First-principles data

With r2SCAN, we obtain for Li2Pt (P6/mmm, #191) a formation energy of -0.56 eV/atom.